Calculated properties

crystal; space group; method; ΔEf [eV atom⁻¹]
orthorhombic LaTiO2N; I2_12_12_1; r2SCANh; -3.03
monoclinic K16GeSi7Se8S16; Cm; r2SCAN+rVV10; -1.23
monoclinic TaW15B16; C2; r²SCAN; -0.40
tetragonal KNaPrNbO5; P4/nmm; r²SCAN; -2.89
CoAl7Ru8O32; P-1; r²SCAN; -1.88
rhombohedral PbBiNi2O6; R3; r2SCAN+U; -1.15
monoclinic SrMg9In3; C2/m; r²SCAN; -0.15
cubic perovskite BaFeO3; -; r²SCAN; -2.20
tetragonal LaRhGe; P4/nmm; r²SCAN; -0.93
trigonal AlGeTe3; P-31m; r2SCAN+D4; -0.30
tetragonal Ti4NiAg; P4/mmm; r2SCAN+rVV10; -0.16
orthorhombic Nb36GaSi23; Pmm2; r²SCAN; -0.70
tetragonal TiZn8Ge3Si4P16; I-4; r2SCANh; -0.38
rhombohedral TiVI6; R3; r²SCAN; -0.86
orthorhombic Ir5Be6Ga; Immm; r²SCAN; -0.61
hexagonal Ca2CuZn2P3; P6_3/mmc; HSE; -0.87
trigonal MnTi5Nb18O36; P3; r2SCAN+U; -2.78
orthorhombic CrAl6; Cmcm; revTPSS; -0.05
orthorhombic NbPt2; Immm; r²SCAN; -0.77
orthorhombic VAsO4; Pbcn; r²SCAN; -1.83
orthorhombic Pb5Zr2Ti3O15; Amm2; HSE; -2.42
monoclinic K2GeTe4; P2_1/c; r2SCAN+rVV10; -0.65
rhombohedral MgScAlO4; R3m; r2SCAN+rVV10; -3.42
monoclinic Ca4Ti4O11; Pm; r²SCAN; -3.30
rhombohedral KCd(NO2)3; R3; r2SCAN+rVV10; -0.75
orthorhombic Ta2Fe7; Fmmm; r²SCAN; -0.03
orthorhombic Zr2N; Pmmn; r²SCAN; -1.30
cubic Hf2MoIn; Fm-3m; r²SCAN; -0.16
monoclinic La4CoSi5O18; Pm; r²SCAN; -3.09
YBi2O4Cl; P4/mmm; r²SCAN; -2.23
monoclinic Pd15InB8; Cm; r²SCAN; -0.22
Ba3AgSn3; C2/m; r2SCAN+rVV10; -0.73